r²SCAN+rVV10 predicts that the reaction Si3H8(g) → SiH(SiH3)2* + H* (dissociative adsorption) at neighbouring atoms of two dimers in one row (bare Si and bare Si) on otherwise hydrogen-covered silicon (001)-(2×1) surface (2.36 nm² cell) has a Si–Si distance for the bond formed in the reaction, in the product of 2.35 angstrom and a new H-Si bond length in the product of 1.49 angstrom.

r²SCAN+rVV10 gives the reaction SiHCl3(g) → SiHCl2* + Cl* (dissociative adsorption) at the two atoms of one dimer (bare Si and bare Si) on otherwise hydrogen-terminated silicon (001)-(2×1) with one germanium atom just below the adsorption site (2.36 nm² cell) a Si–Si distance for the bond formed in the reaction, in the product of 2.34 angstrom and a new Cl-Si bond length in the product of 2.08 angstrom.